compound & system & theory & remark & quadrupole coupling C_Q of ¹⁷O [MHz] \\
\hline
amorphous InGaZnO$_{4}$ quenched at 270 K/ps & O atom (bonded to 3 In; 3.49 Å from the defect) at interstitial H (charge -1; as H on metal; nearest metals Ga at 1.7 Å, Zn at 1.8 Å, Zn at 2.6 Å, In at 3.0 Å and Ga at 3.1 Å) & LAK on r2SCAN geometries & such values missed their lab check; a learned potential made the glass; usually not the lowest form at this charge & 4.10 \\